Computed values

* Pd7Al3 (C2/m): r²SCAN average volume per atom 14.4 Å³ per atom